DFT results

ordered Mg2Sn0.5Si0.5O4 (P3m1, trigonal), uniaxial strain ε = +2% along [1-100]
functional: rigid-ion Morse (force field)
volume: 11.7 Å³ per atom